According to PBEsol+DMFT, a Ta atom occupying a Mn lattice site in Ge2MnSe4 (R-3m, rhombohedral) (1/4 substitution) has a maximum dynamically screened moment of a d shell in the paramagnetic state of 4.083 μB and a largest instantaneous d-electron local moment of 4.178 μB. According to PBEsol+DMFT, chromium titanium niobium nitride (CrTi2NbN4) (R3m, rhombohedral) has a maximum dynamically screened moment of a d shell in the paramagnetic state of 2.406 μB and a largest instantaneous d-electron local moment of 2.753 μB. According to PBEsol+DMFT, intermetallic IrRhCoAl3 (P4mm, tetragonal) has a maximum dynamically screened moment of a d shell in the paramagnetic state of 0.250 μB and a largest instantaneous d-electron local moment of 1.351 μB. According to PBEsol+DMFT, intermetallic Pd3NiZn2(010) (Cmmm, orthorhombic) (6.3 Å thick) has a maximum dynamically screened moment of a d shell in the paramagnetic state of 0.875 μB and a largest instantaneous d-electron local moment of 1.022 μB. At the PBEsol+DMFT level, Co4NiSi5 (P4/m) shows a maximum dynamically screened moment of a d shell in the paramagnetic state of 0.167 μB and a largest instantaneous d-electron local moment of 1.304 μB. At the PBEsol+DMFT level, VWAl (P3m1) shows a maximum dynamically screened moment of a d shell in the paramagnetic state of 0.139 μB, a largest instantaneous d-electron local moment of 1.812 μB and a quasi-particle mass in units of the bare band mass of 1.177. At the PBEsol+DMFT level, the (110) surface of Cr3Ru (P4/mmm) (6.0 Å film) shows a maximum dynamically screened moment of a d shell in the paramagnetic state of 3.949 μB and a largest instantaneous d-electron local moment of 4.116 μB. According to PBEsol+DMFT, S2Se2Ti5 (C2/m, monoclinic) has a maximum dynamically screened moment of a d shell in the paramagnetic state of 0.235 μB, a largest instantaneous d-electron local moment of 1.641 μB and a quasi-particle mass in units of the bare band mass of 1.259.